First-principles data

We ran r2SCAN+rVV10 on a Ta atom (bonded to 5 F and H) of intact adsorbed TaF5 on silicon (100) surface in the 2×1 reconstruction with one hydrogen atom bonded to each dimer atom (coverage 0.85 per nm²) and found that its distance from Ta to its nearest bonded F neighbour is 1.84 angstrom, its longest Ta–F bond length is 1.89 angstrom, its Ta–H bond length is 2.10 angstrom and its height h above the top non-H atom of the adsorbate-free slab is 2.6 angstrom.